Simulation summary

Q: What does DFT (r2SCAN) give for rhombohedral KBa$_{3}$CdAsS$_{3}$ (space group R3m)?
A: The net magnetization is 0.00 Bohr magnetons per atom.

Q: What does DFT (r2SCAN) give for rhombohedral U$_{4}$Zr$_{4}$P$_{7}$ (space group R3m)?
A: The maximum magnetic moment on an individual atom is 2.25 μB, the saturation magnetization is 0.00 T, the magnitude of the spin polarization at the Fermi level is 0.00 % and the min(E$_{non}$-FM) − E$_{FM}$ is -8 meV per magnetic atom.

Q: What does DFT (r2SCAN) give for the trigonal PdAu$_{2}$ (0001) surface (space group P$\bar{3}$m1)?
A: The specific surface energy is 0.90 J m-2.

Q: What does DFT (r2SCAN) give for ZnScInSnO6 (space group R3)?
A: The hydrogenic donor binding energy is 24.3 meV, the effective Bohr radius of a hydrogenic donor is 19.8 Å and the total (electronic + ionic) dielectric constant ε$_{0}$ for screening of a point charge is 14.9.

Task: estimate the DFT (r2SCAN) result for orthorhombic NbPd$_{2}$Pt (space group Pmn2$_{1}$).
Answer: theoretical band gap 0.00 eV

Task: estimate the DFT (r2SCAN) result for the (0001) surface of YGe4 (space group P-3m1).
Answer: workfunction 5.52 eV

Q: What does DFT (r2SCAN) give for the (001) surface of Ta4FeSi (space group P4/mcc)?
A: The workfunction is 4.41 eV.

Q: What does DFT (r2SCAN) give for tetragonal TaWMnSi$_{6}$ (space group I4mm)?
A: The B$_{0}$ is 191 GPa.